Computed values

Formula	Case	Method	Remark	Result
non-crystalline InGaZnO4 formed by cooling at 270 kelvin per picosecond	Ga atom (bonded to 4 O; 3.99 Å from the defect) at an O vacancy (charge 0; the missing O was bonded to 2 In and 2 Zn; nearest metals Zn at 1.7 Å, In at 1.9 Å, In at 2.1 Å, Zn at 2.6 Å and Zn at 3.2 Å)	LAK on r2SCAN geometries	such values missed their lab check; a learned potential made the glass	C_Q (e²qQ/h) of ⁷¹Ga 14.1 MHz
non-crystalline In–Ga–Zn oxide with [In]:[Ga]:[Zn] = 1:3:6	Ga atom (neighbours O at 1.82, 1.84 and 1.86 Å; H at 1.67 Å; nearest metal Zn at 2.96 Å; 1.67 Å from the defect) at an O vacancy holding one H (charge -1; as H on metal; the missing O was bonded to 1 In, 1 Ga and 2 Zn; nearest metals Ga at 1.9 Å, Zn at 2.0 Å, Zn at 2.3 Å, In at 2.9 Å and Zn at 3.5 Å)	DFT-r2SCAN	such values missed their lab check; a learned potential made the glass; it may ionize in a larger cell; metals trap two of the electrons, and in HSE06 such forms are almost never as stable as charge +1	C_Q (e²qQ/h) of ⁷¹Ga 23.7 MHz; EFG asymmetry parameter η 0.11
amorphous Ga2O3	Ga atom (bonded to 4 O at 1.81 to 1.88 Å), defect-free, quenched sample 4	LAK on r2SCAN geometries	such values missed their lab check; a learned potential made the glass	C_Q (e²qQ/h) of ⁷¹Ga -20.0 MHz
non-crystalline In–Ga–Zn oxide with [In]:[Ga]:[Zn] = 1:3:2	Ga atom (bonded to 4 O; 3.10 Å from the defect) at an O vacancy holding one H (charge -1; as H on metal; the missing O was bonded to 3 Ga; nearest metals Ga at 1.6 Å, Ga at 1.8 Å, Ga at 2.1 Å, Ga at 3.4 Å and Ga at 3.6 Å)	LAK on r2SCAN geometries	such values missed their lab check; a learned potential made the glass; metals trap two of the electrons, and in HSE06 such forms are almost never as stable as charge +1	C_Q (e²qQ/h) of ⁷¹Ga 10.7 MHz